Computed values

C14 TiCr₂ (P6₃/mmc) by PBE (remark: doubtful) -> density of electronic states g(E) within roughly 0.4 eV on either side of the Fermi level 0.794 states/eV per atom
ordered W₀.₂₅Mo₀.₇₅Te₂ (Pm) by LDA -> density of electronic states g(E) within roughly 0.4 eV on either side of the Fermi level 0.359 states/eV per atom
hafnium zirconium nitride (Hf₂Zr₅N₇) (C2/m), C2/m site ordering, fraction of unlike pairs = 48% by PBEsol -> density of electronic states g(E) within roughly 0.4 eV on either side of the Fermi level 0.314 states/eV per atom, total energy minus that of the C2/m configuration in which 38% of pairs are unlike 0.921 meV atom⁻¹
ruthenium cobalt iridium silicide (RuCo₂IrSi₈) (Pmmm) by optB86b-vdW -> density of electronic states g(E) within roughly 0.4 eV on either side of the Fermi level 0.376 states/eV per atom
Cr-Fe-Pt-Au compound CrFePtAu (Pmm2) by PBEsol -> density of electronic states g(E) within roughly 0.4 eV on either side of the Fermi level 0.851 states/eV per atom, highest spin moment of any atom 2.876 μ_B
Mn5C2 (C2/c), -1.5% biaxial strain in the (001) plane by PBEsol -> density of electronic states g(E) within roughly 0.4 eV on either side of the Fermi level 1.115 states/eV per atom, E_strain 7.746 meV atom⁻¹, mean in-plane normal stress in the tension-positive convention -8.597 GPa
Ta5VC6 (Pmmm) by rev-vdW-DF2 -> density of electronic states g(E) within roughly 0.4 eV on either side of the Fermi level 0.402 states/eV per atom
ReMoS₂Se₂ (Pm) by LDA -> density of electronic states g(E) within roughly 0.4 eV on either side of the Fermi level 0.385 states/eV per atom